We ran r²SCAN + a Boltzmann size-effect model on IrZr (space group Cmcm, orthorhombic) ((010) top surface, current along [100], single crystal with fully diffuse surfaces) (remark: not checked against measurements; its bulk resistivity comes from a calculation that missed its lab check) and found that its square-wire resistivity at 295 K (5 nm wide) is 14.3 μΩ cm, its square-wire resistivity at 295 K (10 nm wide) is 11.1 μΩ cm and its square-wire resistivity at 295 K (20 nm wide) is 9.32 μΩ cm.

When CdAu3 (space group Pm-3m, cubic) ((001) top surface, current in that plane and perpendicular to [100], single crystal with fully diffuse surfaces) is calculated with r²SCAN + a Boltzmann size-effect model (remark: not checked against measurements; its bulk resistivity comes from a calculation that missed its lab check), the square-wire resistivity at 295 K (5 nm wide) is 24.5 μΩ cm, the square-wire resistivity at 295 K (10 nm wide) is 15.1 μΩ cm and the square-wire resistivity at 295 K (20 nm wide) is 10.4 μΩ cm.

When B2 AuMg (space group Pm-3m, cubic) ((110) top surface, current in that plane and perpendicular to [001], single crystal with fully diffuse surfaces) is calculated with r²SCAN + a Boltzmann size-effect model (remark: not checked against measurements; its bulk resistivity comes from a calculation that missed its lab check), the square-wire resistivity at 295 K (5 nm wide) is 25.9 μΩ cm, the square-wire resistivity at 295 K (10 nm wide) is 15.5 μΩ cm and the square-wire resistivity at 295 K (20 nm wide) is 10.3 μΩ cm.

When CoW2B2 (space group Immm, orthorhombic) ((001) top surface, current along [100], single crystal with fully diffuse surfaces) is calculated with r²SCAN + a Boltzmann size-effect model (remark: not checked against measurements; its bulk resistivity comes from a calculation that missed its lab check), the square-wire resistivity at 295 K (5 nm wide) is 38.4 μΩ cm, the square-wire resistivity at 295 K (10 nm wide) is 27.9 μΩ cm and the square-wire resistivity at 295 K (20 nm wide) is 22.7 μΩ cm.

When Zn5Ca (space group P6/mmm, hexagonal) ((10-10) top surface, current in that plane and perpendicular to [0001], single crystal with fully diffuse surfaces) is calculated with r²SCAN + a Boltzmann size-effect model (remark: not checked against measurements; its bulk resistivity comes from a calculation that missed its lab check), the square-wire resistivity at 295 K (5 nm wide) is 28.7 μΩ cm, the square-wire resistivity at 295 K (10 nm wide) is 22.0 μΩ cm and the square-wire resistivity at 295 K (20 nm wide) is 18.3 μΩ cm.

We ran RPBE + a Boltzmann size-effect model on NiCuSb2 (space group P-3m1) (averaged over orientations, single crystal with fully diffuse surfaces) (remark: not checked against measurements; its bulk resistivity comes from a calculation that missed its lab check) and found that its square-wire resistivity at 295 K (5 nm wide) is 36.9 μΩ cm, its square-wire resistivity at 295 K (10 nm wide) is 24.1 μΩ cm, its square-wire resistivity at 295 K (20 nm wide) is 17.7 μΩ cm and its square-wire resistivity at 295 K (50 nm wide) is 13.9 μΩ cm.

We ran RPBE + a Boltzmann size-effect model on Cu2Sc (space group I4/mmm, tetragonal) (averaged over orientations, single crystal with fully diffuse surfaces) (remark: not checked against measurements; its bulk resistivity comes from a calculation that missed its lab check) and found that its square-wire resistivity at 295 K (5 nm wide) is 41.1 μΩ cm, its square-wire resistivity at 295 K (10 nm wide) is 26.5 μΩ cm, its square-wire resistivity at 295 K (20 nm wide) is 19.1 μΩ cm and its square-wire resistivity at 295 K (50 nm wide) is 14.8 μΩ cm.

We ran r²SCAN + a Boltzmann size-effect model on alpha′-Ag3In (space group Pm-3m) ((001) top surface, current in that plane and perpendicular to [100], single crystal with fully diffuse surfaces) (remark: not checked against measurements; its bulk resistivity comes from a calculation that missed its lab check) and found that its square-wire resistivity at 295 K (5 nm wide) is 22.6 μΩ cm, its square-wire resistivity at 295 K (10 nm wide) is 14.0 μΩ cm and its square-wire resistivity at 295 K (20 nm wide) is 9.66 μΩ cm.

When copper (Cu) (averaged over orientations, single crystal with fully diffuse surfaces) is calculated with r²SCAN + a Boltzmann size-effect model (remark: not checked against measurements), the square-wire resistivity at 295 K (5 nm wide) is 14.5 μΩ cm, the square-wire resistivity at 295 K (10 nm wide) is 8.12 μΩ cm, the square-wire resistivity at 295 K (20 nm wide) is 4.88 μΩ cm and the square-wire resistivity at 295 K (50 nm wide) is 2.89 μΩ cm.

When alpha-BiLi ((001) top surface, current in that plane and perpendicular to [100], single crystal with fully diffuse surfaces) is calculated with r²SCAN + a Boltzmann size-effect model (remark: not checked against measurements; its bulk resistivity comes from a calculation that missed its lab check), the square-wire resistivity at 295 K (5 nm wide) is 16.0 μΩ cm, the square-wire resistivity at 295 K (10 nm wide) is 12.9 μΩ cm and the square-wire resistivity at 295 K (20 nm wide) is 11.4 μΩ cm.

When L12 Ag3Mg ((001) top surface, current in that plane and perpendicular to [100], single crystal with fully diffuse surfaces) is calculated with r²SCAN + a Boltzmann size-effect model (remark: not checked against measurements; its bulk resistivity comes from a calculation that missed its lab check), the square-wire resistivity at 295 K (5 nm wide) is 19.8 μΩ cm, the square-wire resistivity at 295 K (10 nm wide) is 11.3 μΩ cm and the square-wire resistivity at 295 K (20 nm wide) is 7.04 μΩ cm.

When HfNi2Si2 (space group I4/mmm) ((110) top surface, current in that plane and perpendicular to [1-10], single crystal with fully diffuse surfaces) is calculated with r²SCAN + a Boltzmann size-effect model (remark: not checked against measurements; its bulk resistivity comes from a calculation that missed its lab check), the square-wire resistivity at 295 K (5 nm wide) is 21.3 μΩ cm, the square-wire resistivity at 295 K (10 nm wide) is 14.7 μΩ cm and the square-wire resistivity at 295 K (20 nm wide) is 11.4 μΩ cm.

When Ti2Rh (space group I4/mmm) ((110) top surface, current along [1-10], single crystal with fully diffuse surfaces) is calculated with r²SCAN + a Boltzmann size-effect model (remark: not checked against measurements; its bulk resistivity comes from a calculation that missed its lab check), the square-wire resistivity at 295 K (5 nm wide) is 25.6 μΩ cm, the square-wire resistivity at 295 K (10 nm wide) is 17.0 μΩ cm and the square-wire resistivity at 295 K (20 nm wide) is 12.5 μΩ cm.

We ran r²SCAN + a Boltzmann size-effect model on Ir2YSi2 (space group I4/mmm, tetragonal) ((100) top surface, current in that plane and perpendicular to [010], single crystal with fully diffuse surfaces) (remark: not checked against measurements; its bulk resistivity comes from a calculation that missed its lab check) and found that its square-wire resistivity at 295 K (5 nm wide) is 28.2 μΩ cm, its square-wire resistivity at 295 K (10 nm wide) is 19.6 μΩ cm and its square-wire resistivity at 295 K (20 nm wide) is 15.3 μΩ cm.

When Ti2InC (space group P63/mmc) (averaged over orientations, single crystal with fully diffuse surfaces) is calculated with r²SCAN + a Boltzmann size-effect model (remark: not checked against measurements; its bulk resistivity comes from a calculation that missed its lab check), the square-wire resistivity at 295 K (5 nm wide) is 100 μΩ cm, the square-wire resistivity at 295 K (10 nm wide) is 59.8 μΩ cm, the square-wire resistivity at 295 K (20 nm wide) is 39.3 μΩ cm and the square-wire resistivity at 295 K (50 nm wide) is 27.2 μΩ cm.

When LuRh3B2 (space group P6/mmm) (averaged over orientations, single crystal with fully diffuse surfaces) is calculated with PBEsol + a Boltzmann size-effect model (remark: not checked against measurements; its bulk resistivity comes from a calculation that missed its lab check), the square-wire resistivity at 295 K (5 nm wide) is 119 μΩ cm, the square-wire resistivity at 295 K (10 nm wide) is 88.2 μΩ cm, the square-wire resistivity at 295 K (20 nm wide) is 72.9 μΩ cm and the square-wire resistivity at 295 K (50 nm wide) is 64.2 μΩ cm.

We ran PBEsol + a Boltzmann size-effect model on B19 RhMo ((010) top surface, current in that plane and perpendicular to [100], single crystal with fully diffuse surfaces) (remark: not checked against measurements; its bulk resistivity comes from a calculation that missed its lab check; the lattice has imaginary phonons at 295 K in one or more functionals) and found that its square-wire resistivity at 295 K (5 nm wide) is 25.4 μΩ cm, its square-wire resistivity at 295 K (10 nm wide) is 17.9 μΩ cm and its square-wire resistivity at 295 K (20 nm wide) is 14.3 μΩ cm.

We ran r²SCAN + a Boltzmann size-effect model on hexagonal vanadium disilicide ((11-20) top surface, current in that plane and perpendicular to [0001], single crystal with fully diffuse surfaces) (remark: not checked against measurements; its bulk resistivity comes from a calculation that missed its lab check) and found that its square-wire resistivity at 295 K (5 nm wide) is 103 μΩ cm, its square-wire resistivity at 295 K (10 nm wide) is 85.9 μΩ cm and its square-wire resistivity at 295 K (20 nm wide) is 77.5 μΩ cm.

When PtPb (space group P63/mmc) ((10-11) top surface, current in that plane and perpendicular to [-12-10], single crystal with fully diffuse surfaces) is calculated with r²SCAN + a Boltzmann size-effect model (remark: not checked against measurements; its bulk resistivity comes from a calculation that missed its lab check), the square-wire resistivity at 295 K (5 nm wide) is 57.0 μΩ cm, the square-wire resistivity at 295 K (10 nm wide) is 39.5 μΩ cm and the square-wire resistivity at 295 K (20 nm wide) is 30.7 μΩ cm.

When WAl5 (space group P6322, hexagonal) (averaged over orientations, single crystal with fully diffuse surfaces) is calculated with PBEsol + a Boltzmann size-effect model (remark: not checked against measurements; its bulk resistivity comes from a calculation that missed its lab check), the square-wire resistivity at 295 K (5 nm wide) is 60.6 μΩ cm, the square-wire resistivity at 295 K (10 nm wide) is 36.2 μΩ cm, the square-wire resistivity at 295 K (20 nm wide) is 23.7 μΩ cm and the square-wire resistivity at 295 K (50 nm wide) is 16.1 μΩ cm.

We ran PBEsol + a Boltzmann size-effect model on face-centered cubic lead (averaged over orientations, single crystal with fully diffuse surfaces) (remark: not checked against measurements; the lattice has imaginary phonons at 295 K in one or more functionals) and found that its square-wire resistivity at 295 K (5 nm wide) is 26.5 μΩ cm, its square-wire resistivity at 295 K (10 nm wide) is 18.6 μΩ cm, its square-wire resistivity at 295 K (20 nm wide) is 14.6 μΩ cm and its square-wire resistivity at 295 K (50 nm wide) is 12.4 μΩ cm.

When orthorhombic RuScSi (averaged over orientations, single crystal with fully diffuse surfaces) is calculated with PBEsol + a Boltzmann size-effect model (remark: not checked against measurements; its bulk resistivity comes from a calculation that missed its lab check), the square-wire resistivity at 295 K (5 nm wide) is 106 μΩ cm, the square-wire resistivity at 295 K (10 nm wide) is 89.7 μΩ cm, the square-wire resistivity at 295 K (20 nm wide) is 82.3 μΩ cm and the square-wire resistivity at 295 K (50 nm wide) is 78.0 μΩ cm.

When tetragonal Mo5Si3 (space group I4/mcm) (averaged over orientations, single crystal with fully diffuse surfaces) is calculated with r²SCAN with spin–orbit coupling + a Boltzmann size-effect model (remark: not checked against measurements; its bulk resistivity comes from a calculation that missed its lab check), the square-wire resistivity at 295 K (5 nm wide) is 75.8 μΩ cm, the square-wire resistivity at 295 K (10 nm wide) is 59.3 μΩ cm, the square-wire resistivity at 295 K (20 nm wide) is 51.3 μΩ cm and the square-wire resistivity at 295 K (50 nm wide) is 46.9 μΩ cm.

We ran r²SCAN + a Boltzmann size-effect model on Mg2Ni3Si (space group R-3m) ((0001) top surface, current in that plane and perpendicular to [11-20], single crystal with fully diffuse surfaces) (remark: not checked against measurements; its bulk resistivity comes from a calculation that missed its lab check) and found that its square-wire resistivity at 295 K (5 nm wide) is 95.5 μΩ cm, its square-wire resistivity at 295 K (10 nm wide) is 60.0 μΩ cm and its square-wire resistivity at 295 K (20 nm wide) is 41.4 μΩ cm.